Formula; Symmetry; System; Theory; Remark; Result
tetragonal Mo4IrCoSi2; P-4m2; -; DFT (LDA); -; "density of states within about 0.2 eV of the Fermi level 0.813 states/eV per atom; spin polarisation near the Fermi level 14.67 %; largest spin moment on one atom 0.475 μB; magnetocrystalline anisotropy (positive for an easy axis) 0.039 meV/atom; magnetocrystalline anisotropy per volume (positive for an easy axis) 0.466 MJ/m³; orbital moment of the most magnetic element 0.010 μB"
trigonal ZrCr2SiC4; P3m1; -; MS2; -; density of states within about 0.2 eV of the Fermi level 0.467 states/eV per atom
rock-salt HfC; Fm-3m; -; BLYP; -; density of states within about 0.2 eV of the Fermi level 0.136 states/eV per atom
tetragonal Ti5Se4; I4/m; at 7.5 GPa; DFT-HSE06; -; density of states within about 0.2 eV of the Fermi level 0.489 states/eV per atom
orthorhombic V2NbB4; Immm; on the lattice of Zr2NbB4; DFT (LDA); -; density of states within about 0.2 eV of the Fermi level 0.541 states/eV per atom
orthorhombic Cr2TaMoC4; Pmm2; -; MS2; -; density of states within about 0.2 eV of the Fermi level 0.479 states/eV per atom
rhombohedral CoPdSi4; R-3m; -; HSE03; -; density of states within about 0.2 eV of the Fermi level 0.145 states/eV per atom
tetragonal TiMoRu2; P4/mmm; +0.8% biaxial strain in the (100) plane; DFT-PBEsol; doubtful: the average over energy may be far from the value at the Fermi level itself, and can even change the other way; density of states within about 0.2 eV of the Fermi level 0.757 states/eV per atom
B2 IrAl; Pm-3m; +3% uniaxial strain along [110]; SCAN; doubtful; density of states within about 0.2 eV of the Fermi level 0.346 states/eV per atom
Rb2BaPtO4; I-4m2; -; DFT-r2SCAN; doubtful: a missing or small moment may come from starting with too little spin, or none; density of states within about 0.2 eV of the Fermi level 1.387 states/eV per atom
orthorhombic MgRuIn; Amm2; -1.2% biaxial strain in the (001) plane; OFR2; doubtful: the average over energy may be far from the value at the Fermi level itself, and can even change the other way; density of states within about 0.2 eV of the Fermi level 0.414 states/eV per atom
tetragonal YCuSi; P4/nmm; at 3 GPa; DFT-PBEsol; -; density of states within about 0.2 eV of the Fermi level 0.388 states/eV per atom
cubic K2TaBr6; Fm-3m; -; WC; -; "density of states within about 0.2 eV of the Fermi level 0.840 states/eV per atom; shear modulus (Hill average) 8.37 GPa; Young's modulus (Hill average) 21.48 GPa; elastic constant C11 23.89 GPa; elastic constant C12 12.83 GPa; elastic constant C44 11.05 GPa"
trigonal CaMgAg2Al2; P-3m1; -; DFT-HSE06; -; density of states within about 0.2 eV of the Fermi level 0.316 states/eV per atom
Ta5Al; C2/m; -; SCAN; -; density of states within about 0.2 eV of the Fermi level 0.783 states/eV per atom
monoclinic Pd3CoPtNi5; Pm; -; DFT-r2SCAN; -; "density of states within about 0.2 eV of the Fermi level 0.925 states/eV per atom; spin polarisation near the Fermi level -68.35 %; largest spin moment on one atom 2.028 μB"